First-principles data

[DFT-PBE] magnesium zinc sulfide (MgZn₅S₆) in Cm, neutral S vacancy (site 1 of 6), 36-atom cell, from the pure elements: E_form = 3.69 eV
[PBEsol+D3(BJ)] SrSnO3 in Imma, neutral Sr vacancy, 30-atom cell, from the pure elements (remark: doubtful: it includes the strain energy of another functional's geometry): E_form = 10.45 eV
[r²SCAN+rVV10] magnesium cadmium zinc oxide (MgCdZnO₃) in P3m1, neutral Cd on the Mg site, 24-atom cell, from the pure elements (remark: doubtful: it includes the strain energy of another functional's geometry): E_form = 3.69 eV
[r²SCAN+rVV10] indium aluminum nitride (In₃AlN₄) in Pm, neutral N vacancy (site 3 of 4), 32-atom cell, from the pure elements (remark: doubtful: it includes the strain energy of another functional's geometry): E_form = 2.71 eV
[DFT-r2SCAN] 3C-CSi, neutral Si vacancy, 54-atom cell, C-rich (remark: doubtful: it includes the strain energy of another functional's geometry): E_form = 7.11 eV
[DFT-PBEsol] CoSb₃ skutterudite, neutral Co vacancy, 32-atom cell, Sb-rich (remark: doubtful: it includes the strain energy of another functional's geometry): E_form = 1.56 eV
[PET-OMAD-S (machine-learned potential)] hexagonal SZn, neutral Li interstitial, 36-atom cell, S-rich: E_form = -0.12 eV
[optB88-vdW] 2H-S₂W in P6₃/mmc, neutral W vacancy, 24-atom cell, W-rich (remark: doubtful: it includes the strain energy of another functional's geometry): E_form = 6.10 eV
[DFT-PBEsol] indium gallium nitride (InGa₅N₆) in P3m1, neutral N vacancy (site 2 of 6), 36-atom cell, from the pure elements (remark: doubtful: it includes the strain energy of another functional's geometry): E_form = 3.53 eV
[WC] hafnium niobium oxide (HfNb₃O₈) in R-3m, neutral Nb vacancy (site 2 of 2), 36-atom cell, from the pure elements (remark: doubtful: it includes the strain energy of another functional's geometry): E_form = 0.98 eV
[PBE+rVV10L] S₃SeW₂ in P3m1, neutral Cu interstitial, under +1% of biaxial strain in the (0001) plane, 24-atom cell, from the pure elements (remark: doubtful: it includes the strain energy of another functional's geometry): E_form = 2.13 eV
[PET-OMAD-S (machine-learned potential)] ZrMoS3Te in P3m1, neutral Te-on-Mo antisite, 24-atom cell, from the pure elements (remark: doubtful: it includes the strain energy of another functional's geometry): E_form = 4.65 eV
[DFT-PBEsol] TaNbO5 in Pmc21, neutral Nb-on-Ta antisite, 28-atom cell, from the pure elements (remark: doubtful: it includes the strain energy of another functional's geometry): E_form = 0.63 eV
[MACE-MPA-0 (machine-learned potential)] hafnium zirconium nitride (Hf₅ZrN₆) in P2/m, neutral Hf vacancy (site 3 of 3), 24-atom cell, from the pure elements: E_form = 2.24 eV
[DFT-PBEsol] CNNbTa in Pm, neutral Ta vacancy (site 1 of 3), 24-atom cell, from the pure elements: E_form = 2.94 eV
[DFT-PBE] 2H-Ag, neutral native Ag interstitial, under -0.75% of biaxial strain in the (0001) plane, 36-atom cell, from the pure elements (remark: doubtful): E_form = 3.54 eV